monoclinic hafnium tantalum niobium carbide (Hf3TaNb2C6) (C2/m), (010)-oriented surface, 4.8 Å thick film; rev-vdW-DF2; density of electronic states g(E) within roughly 0.2 eV on either side of the Fermi level: 0.544 states/eV per atom
Hf5C4N, (100) slab, approx. thickness: 11 Å, orientation: {310} (parent cubic basis); HSE; calculated electronic band gap: 0.00 eV
Sr2Rh4ZnSn3 (C222), Sb substituting for Sn (5-fold site), 1 in 9; GGA-PBEsol; density of electronic states g(E) within roughly 0.4 eV on either side of the Fermi level: 0.487 states/eV per atom
monoclinic MgV2P2O10 (C2/m), Fe_V, substitution level 1/6; r2SCAN+rVV10; calculated widest band gap in the vicinity of the Fermi level: 1.096 eV; calculated energy gap between occupied and unoccupied states: 0.000 eV
TiPdSi (Pnma), (110) surface, 6.4 Å film; HSE; work function Φ: 3.98 eV
(11-20) rhombohedral Ba-Cu-In compound BaCu2In surface (R-3m), 9.0 Å thick film; HSE; density of electronic states g(E) within roughly 0.2 eV on either side of the Fermi level: 0.518 states/eV per atom
monoclinic Cs2TeO2F4 (C2/m); MS-PBEl (remark: doubtful: it includes the strain energy of another functional's geometry); formation energy per atom: -2.01 eV/atom
tetragonal Fe-Co-Ga compound FeCo3Ga2 (P4/mmm), Mn_Fe, substitution level 1/4; HSE; largest on-site spin moment: 3.607 Bohr magnetons
monoclinic sodium gold bromide (Na5AuBr4) (C2/m); GGA-PBEsol; formation energy per atom: -1.32 eV/atom
trigonal HfSnSSe3 (P3m1); B1WC; calculated widest band gap in the vicinity of the Fermi level: 1.099 eV; calculated energy gap between occupied and unoccupied states: 1.099 eV
monoclinic ZrO2 (P2_1/c), Mo_Zr, substitution level 1/8; r²SCAN; net spin magnetisation per cell: 2 Bohr magnetons
rhombohedral palladium aluminum silicide (PdAl4Si) (R-3m); GGA-PBEsol; density of electronic states g(E) within roughly 0.2 eV on either side of the Fermi level: 0.319 states/eV per atom
cubic Mn-Co-Ga compound Mn2CoGa (F-43m), Bi_Ga, substitution level 1/8; MS1 (remark: doubtful: the run may have ended in a false, metastable or unconverged electronic or spin state); density of electronic states g(E) within roughly 0.4 eV on either side of the Fermi level: 0.429 states/eV per atom; spin polarisation of the electronic states near the Fermi level: 7.98 %; net spin magnetisation per cell: 66 Bohr magnetons; largest on-site spin moment: 3.639 Bohr magnetons
rhombohedral strontium tungsten oxide (Sr3WO6) (R-3), Ta_W (site 1 of 2), substitution level 1/4; GGA-PBEsol; calculated widest band gap in the vicinity of the Fermi level: 3.314 eV; calculated energy gap between occupied and unoccupied states: 0.000 eV
Sr3RhN3 (P63/m); HSE; density of electronic states g(E) within roughly 0.4 eV on either side of the Fermi level: 0.255 states/eV per atom
monoclinic In2Ga8P5Sb5 (Cm), V_Ga^{0} (site 8 of 8), supercell size: 40 atoms, reference: pure elements; r2SCAN+SOC (remark: doubtful: it includes the strain energy of another functional's geometry); E_form: 1.70 eV